Calculated properties

Ac$_8$Ru$_4$O$_{19}$ (space group P$\bar{4}$, #81) was studied in DFT-r2SCAN, where its volume equals 16 Å³/atom. Within DFT-r2SCAN, HfTi2N4 (space group Cmcm) is found to have a density of 7.62 g/cm³, an energy above competing phases of 27 meV/atom, a cohesive energy of 6.72 eV/atom and a states at Fermi level of 0.06 per eV per atom. Within r2SCAN+rVV10, AgBi$_2$GaO$_5$ (space group Pcca, #54) is found to have a volume of 15 Å³/atom. A (20$\bar{1}$)-oriented surface of SnTeSe (space group P2$_1$/m, #11) was studied in r2SCAN+rVV10, where its surface energy equals 0.3 J/m2. NASICON-type V$_2$(SO$_4$)$_3$ was studied in r2SCAN+U, where its formation energy equals -1.9 eV/atom. As$_{\mathrm{Ga}}$ in ordered GaAs$_{0.6}$P$_{0.4}$ (space group Imm2, #44) was studied in r2SCAN, against HSE06's band edges, where its defect's donor level, below the conduction-band bottom equals 0.97 eV, its defect's acceptor level, above the valence-band top equals 1.80 eV and its defect's deepest level, from the nearer band edge equals 0.89 eV. Within DFT-r2SCAN, a (10$\bar{1}$5)-oriented surface of ZnWN$_2$ (space group P6$_3$mc, #186) is found to have a surface energy of 2.3 J/m2. Within DFT-r2SCAN, Mn2TiAl (space group Fm-3m) is found to have a density of 5.72 g/cm³, an energy above competing phases of -10 meV/atom, a cohesive energy of 3.98 eV/atom and a states at Fermi level of 0.47 per eV per atom. Within r2SCAN+rVV10, Ni$_3$GaAs$_3$ (space group Pmn2$_1$, #31) is found to have a density of 7.70 g/cm³, an energy above competing phases of 47 meV/atom, a cohesive energy of 4.16 eV/atom and a states at Fermi level of 0.36 per eV per atom. BiPdO3 (space group C2/c) was studied in r2SCAN+U+rVV10, where its density equals 9.42 g/cm³. Within DFT-r2SCAN, the (001) surface of CoBeSi (space group P4/nmm) (remark: perhaps lowered by a distortion) is found to have a surface energy of 1.2 J/m2. LiYZrON$_2$ (space group R3m, #160) was studied in DFT-HSE06, where its theoretical least direct gap equals 3.78 eV and its theoretical band gap with spin-orbit coupling equals 3.08 eV. Within DFT-r2SCAN, a (102)-oriented surface of chalcopyrite-type CuPN$_2$ is found to have a surface energy of 1.6 J/m2. Ti$_2$MoFe$_6$ (space group P3m1, #156) was studied in DFT-r2SCAN, where its magnetic moment equals 1.4 μB/atom. Within DFT-r2SCAN, BaNi$_2$Fe$_2$N$_4$ (space group P2$_1$/m, #11) is found to have a density of 6.05 g/cm³, an energy above competing phases of 83 meV/atom, a cohesive energy of 4.69 eV/atom and a states at Fermi level of 0.20 per eV per atom. In$_3$O$_5$ (space group P$\bar{1}$, #2) was studied in DFT-r2SCAN, where its volume equals 14 Å³/atom. Within DFT-r2SCAN, Cs$_2$Cm$_2$O$_5$ (space group Pbam, #55) is found to have a formation energy of -2.4 eV/atom. Within DFT-r2SCAN, SrTaCu$_2$As$_3$ (space group P222$_1$, #17) is found to have a magnetic moment of 0.0 μB/atom. GdTi$_4$Fe$_5$ (space group P4/mmm, #123) (transition: Curie) was studied in DFT-r2SCAN, where its energy of disordered spins above the order equals 88 meV per spin, its share of their size that disordered spins keep equals 94 % and its change of pressure as the spins disorder equals -1.4 GPa. A (100)-oriented surface of NaAlTe$_2$ (space group I222, #23) was studied in DFT-r2SCAN, where its surface energy equals 0.2 J/m2. Within DFT-r2SCAN, Ca$_4$SnBi$_4$ (space group P3m1, #156) is found to have a density of 6.00 g/cm³, an energy above competing phases of 32 meV/atom, a cohesive energy of 3.11 eV/atom and a states at Fermi level of 0.11 per eV per atom. SrW5Si3 (space group Imma) was studied in DFT-r2SCAN, where its formation energy equals -0.1 eV/atom. NaSrNb$_3$Te$_3$O$_{18}$ (space group P$\bar{3}$m1, #164) was studied in DFT-r2SCAN, where its volume equals 13 Å³/atom. BaAg$_4$O$_3$ (space group P$\bar{6}$c2, #188) was studied in DFT-r2SCAN, where its volume equals 17 Å³/atom. Zr2MoO7 (space group P-1) was studied in r2SCAN+rVV10, where its formation energy equals -3.0 eV/atom. Within diffusion Monte Carlo on cohesion (with LDA's fixed nodes), CdGaAsS (space group R3m, #160) is found to have a cohesive energy by diffusion Monte Carlo of 3.06 eV per atom. YIrO$_4$ (space group Pca2$_1$, #29) was studied in DFT-r2SCAN, where its largest atomic moment equals 0.57 μB, its magnetisation equals 0.00 T and its lead of parallel spins over the best other order equals -77.7 meV per magnetic atom. CaSb2Se3S (space group Pnma) (no spin) was studied in r2SCAN+rVV10, where its formation energy equals -0.8 eV/atom. Within r2SCAN+U, GaTiO3 (space group Pca21) is found to have a density of 4.49 g/cm³ and an energy above competing phases of 7 meV/atom. Within r2SCAN+rVV10, TiP$_2$ (space group Pnma, #62) is found to have a magnetic moment of 0.0 μB/atom. Within DFT-r2SCAN, Gd$_4$O$_5$ (space group P$\bar{3}$m1, #164) (remark: the magnetic order is undecided) is found to have a magnetic moment of 0.0 μB/atom. Within DFT-r2SCAN, a (301)-oriented surface of MnFe$_8$ (space group I4/mmm, #139) is found to have a surface energy of 2.4 J/m2.